We ran HSE06 on r2SCAN+rVV10 geometries on polar orthorhombic ZrO$_{2}$ (space group 29) with cation-site Gd at 12.5% and compensating O vacancies on 3.12% of the O sublattice (biaxially strained (0%) (001) film, single Zr$_{28}$Gd$_{4}$O$_{62}$ SQS, coherent polarization reversal through the tetragonal structure) (remark: not checked against measurements; a more distorted form of the stress-free polar phase is lower; the tetragonal structure is distorted; the reversed state isn't stable) and found that its barrier to the t-phase is 10.4 meV per formula unit.

We ran HSE06 on r2SCAN+rVV10 geometries on polar orthorhombic Hf$_{0.25}$Zr$_{0.75}$O$_{2}$ (space group 29) with cation-site Ga at 6.25% and compensating O vacancies on 1.56% of the O sublattice (stress-free, one Zr$_{23}$Hf$_{7}$Ga$_{2}$O$_{63}$ SQS, homogeneous ferroelectric reversal along the tetragonal-mediated path) (remark: not checked against measurements; the reversed state isn't stable) and found that its barrier to the t-phase is 16.4 meV per formula unit.

When polar orthorhombic (Pca21) ZrO2 with Eu on 12.5% of the cation sites and compensating vacancies on 3.12% of the O sites (stress-free, one quasi-random Zr28Eu4O62 cell, uniform polarization reversal through the tetragonal structure) is calculated with HSE06 on r2SCAN+rVV10 geometries (remark: not checked against measurements; a more distorted form of the stress-free polar phase is lower; the tetragonal structure is distorted; the reversed state isn't stable), the barrier to the t-phase is 8.0 meV per formula unit.

When polar orthorhombic Hf$_{0.5}$Zr$_{0.5}$O$_{2}$ (space group 29) with cation-site Gd at 12.5% and compensating O vacancies on 3.12% of the O sublattice (biaxially strained (+2%) (111) film, single Hf$_{14}$Zr$_{14}$Gd$_{4}$O$_{62}$ SQS, coherent polarization reversal through the tetragonal structure) is calculated with HSE06 on r2SCAN+rVV10 geometries (remark: not checked against measurements; the polar phase is strongly distorted; the tetragonal structure is distorted; the reversed state isn't stable), the barrier to the t-phase is 7.7 meV per formula unit.